First-principles data

r2SCAN+rVV10 run on Re_6 adsorbed on pristine rutile TiO2(110), energetically best mounded or standing shape (remark: depends on the slab's thickness) finished: shortest Re-Re distance within the cluster = 2.33 Å, shortest distance to a surface O atom = 1.99 Å, net Bader charge on the cluster = 2.17 e, net Hirshfeld spin moment on the cluster = 0.6 μB, adhesion energy against the free cluster frozen in this shape (positive if bound) = 10.28 eV